DFT results

Cleavage fracture along a (111) sheet of H_i defects in Ir [Fm-3m, #225] (Γ_H = 31.27 nm⁻² (2 per primitive 2D cell), cell charge q = 0, cleaved between atomic planes spaced by 2.22 Å) was studied in r²SCAN (remark: the guests by themselves already part the crystal), where its normal traction T<sub>n</sub> at rigid opening δ = 2.2 Å equals 0.20 GPa.

Within r²SCAN, cleavage through a sheet of interstitial H in the (01-12) plane of Al2O3 [R-3c] (corundum-type structure, 4.1 H per nm² or 1 per primitive cell of the plane, neutral cell, cut between atomic planes 1.35 Å apart, with O outermost on both sides) is found to have a normal traction T<sub>n</sub> at rigid opening δ = 2.2 Å of 3.28 GPa.

Cleavage along the (0001) plane of TiB<sub>2</sub> [P6/mmm, #191] (AlB<sub>2</sub>-type lattice, fracture surfaces ending in Ti and B respectively, their top layers 1.61 Å apart in the bulk) was studied in r²SCAN (remark: r2SCAN probably overstates the clean faces' magnetism), where its normal traction T<sub>n</sub> at rigid opening δ = 1.05 Å equals 47.5 GPa, its normal traction T<sub>n</sub> at rigid opening δ = 1.4 Å equals 37.0 GPa, its normal traction T<sub>n</sub> at rigid opening δ = 1.9 Å equals 18.8 GPa, its normal traction T<sub>n</sub> at rigid opening δ = 2.6 Å equals 5.69 GPa and its normal traction T<sub>n</sub> at rigid opening δ = 3.6 Å equals 1.54 GPa.

Within r²SCAN, cleavage along the (100) plane of CuPd [Pm-3m, #221] (fracture surfaces ending in Cu and Pd layers respectively, originally 1.49 Å apart) is found to have a normal traction T<sub>n</sub> at rigid opening δ = 1.05 Å of 20.0 GPa, a normal traction T<sub>n</sub> at rigid opening δ = 1.4 Å of 15.0 GPa, a normal traction T<sub>n</sub> at rigid opening δ = 1.9 Å of 8.79 GPa, a normal traction T<sub>n</sub> at rigid opening δ = 2.6 Å of 3.62 GPa and a normal traction T<sub>n</sub> at rigid opening δ = 3.6 Å of 0.74 GPa.